DFT results

rev-vdW-DF2 run on Hdmap adsorbed on Ni(111), Hdmap: 1-dimethylamino-2-propanol (remark: this method missed its lab check on binding energies) finished: G_ads (harmonic), 10 Pa, 200 °C = 0.26 eV, G_ads (harmonic), 10 Pa, 300 °C = 0.54 eV, G_ads (harmonic), 10 Pa, 400 °C = 0.81 eV
RPBE//rev-vdW-DF2 run on *SiH2CH2CHCH2 → *CH2CHCH2 + *SiH2 on the Si-terminated (111) facet of NiSi2 (remark: no saddle, as the path falls straight to the products) finished: proposed-path barrier height above the adsorbed initial state = 0.93 eV
ωB97M-V//ωB97X-D3(BJ) run on gaseous Co(MeCp)(CO)2, name: dicarbonyl(methylcyclopentadienyl)cobalt finished: ΔE for cation relaxation from the neutral equilibrium structure = -0.51 eV
r2SCAN run on interstitial O at the Σ5 (210)[001] symmetric tilt grain boundary in fcc Cu, 1 O atom per 0.14 nm² of GB, loaded normal to the GB at 0 K, lateral dimensions fixed, 30-site bicrystal, minimum width 3.6 Å, GB spacing 12 Å, strain relative to the clean bicrystal length, tension positive (remark: a rearranged structure's, as it has already given way in part) finished: normal stress at 6% strain = 0.6 GPa, normal stress at 9% strain = 5.8 GPa, normal stress at 12% strain = 9.8 GPa, normal stress at 13.5% strain = 11.4 GPa, normal stress at 14.25% strain = 12.0 GPa
r2SCAN run on melt-quenched amorphous InGaZnO4 (quench rate 270 K/ps), O atom (bonded to 1 In and 2 Ga; 2.79 Å from the defect) at an O vacancy holding two H (charge +2; as one H on metal and a hydroxyl; the missing O was bonded to 1 In, 1 Ga and 2 Zn; nearest metals Ga at 1.8 Å, In at 2.1 Å, Zn at 2.4 Å, Zn at 2.5 Å and In at 3.5 Å) (remark: not checked against measurements; a learned potential made the glass; without the cell's charged background, about 0.2 eV higher per unit of positive charge; with the core hole its sign may differ) finished: initial-state O 1s core-level shift (CLS) from the mean O binding energy in the defect-free film = 0.90 eV, change in the atom's initial-state O 1s binding energy on introducing the defect = 0.29 eV
r²SCAN+rVV10 run on bare C54-TiSi2(001), O atom (bonded to Si and Ti of the surface) of adsorbed atomic O, coverage 0.64 per nm² (remark: the thin slab distorts; the surface is metastable, as it has a lower form) finished: bond length between adsorbate O and surface Si = 1.67 Å, bond length between adsorbate O and surface Ti = 1.88 Å, vertical offset Δz from the highest non-H atom of the pre-adsorption surface = 1.1 Å
transition-state theory on HSE06-D3(BJ)//r²SCAN+rVV10 with a ωB97M-V cluster correction run on single-silanol-terminated (101) surface of α-cristobalite SiO2 with a hydroxyl density of 4.9 nm⁻², etch step (*O)3SiBr + H2O(g) → (*O)2SiBr(OH) + *OH (H2O breaking the Si-O back bond), 1.63 nm² slab model (remark: r2SCAN+rVV10 missed its lab check on barriers; a lower path may exist) finished: log10 of the forward rate per vacant site (s⁻¹) from the gas at a reactant partial pressure of 1 Torr and 25 °C = -21.0, log10 of the forward rate per vacant site (s⁻¹) from the gas at a reactant partial pressure of 1 Torr and 250 °C = -11.2, log10 of the forward rate per vacant site (s⁻¹) from the gas at a reactant partial pressure of 1 Torr and 600 °C = -5.9, log10(k/s⁻¹) for barrier crossing from the adsorbed state at 25 °C = -19.8, log10(k/s⁻¹) for barrier crossing from the adsorbed state at 250 °C = -6.3, log10(k/s⁻¹) for barrier crossing from the adsorbed state at 600 °C = 0.9
DD-RSH-CAM run on rutile SnO2 in #136, substitutional B impurity at the Sn site (remark: this method missed its lab check on levels) finished: ZPL of the conduction-band-to-defect transition (initial charge state 0) = 1.47 eV, relaxation energy E_rel (electron capture, initial charge 0) = 1.28 eV, mean phonon energy ħω for electron capture at q = 0 = 63 meV, lower limit on the Huang–Rhys factor for electron capture by a center of charge 0 = 20.4, classical activation energy for non-radiative electron capture by a centre of charge 0 = 0.01 eV
DD-r²SCAN + one-dimensional multiphonon theory with HSE06 coupling run on wurtzite GaN, substitutional As impurity at the Ga site, net magnetization 0 μB (q = +2), 1 μB (q = +1) (remark: one charge is never the lowest (negative U); other routes probably dominate; such values missed their lab check badly, and real capture can be far faster) finished: direct MPE hole capture cross section at 300 K (initial charge +1) = 1.3e-24 cm²
HISS run on V_O near the a-SiO2/a-InGaZnO4 interface, 2.2 Å deep in a-InGaZnO4, measured from interface 2 (remark: one site in one model; the glass itself may hold the carrier; the defect moves or rebonds away from this site; an unsure charge correction; a lower structure may be missing; the same calculation in HSE06 missed its lab check) finished: trap energy ET − EV for the +2/0 transition, with respect to the a-InGaZnO4 valence band = 3.36 eV
HSE06 run on anatase TiO2 in #141, substitutional Fe impurity at the Ti site, charge +1, spin 3/2, about D2d symmetry, nucleus: Fe with 6 O at 1.85 to 1.86 Å, part of the defect and with the most spin (remark: transition-metal guests' couplings missed their lab check; a lower, rearranged state exists; the orbital term is left out, and may be large) finished: ⁵⁷Fe hyperfine coupling constant A1 (principal values A1, A2, A3 in order of increasing magnitude) = -15.0 MHz, ⁵⁷Fe hyperfine coupling constant A2 (principal values A1, A2, A3 in order of magnitude) = -15.0 MHz, principal ⁵⁷Fe hyperfine coupling constant of largest magnitude = -15.0 MHz, core spin-polarisation part of the isotropic HFCC a_iso of ⁵⁷Fe = -32.8 MHz
B2GP-PLYP-D3(BJ)//ωB97X-D3(BJ) run on gas-phase ion-pair formation e⁻ + ZnMe(CH2tBu) → ZnMe⁻ + CH2tBu⁺ (rearranged) + e⁻ (remark: not checked against measurements) finished: thermodynamic energy threshold E_thr at 0 K = 8.67 eV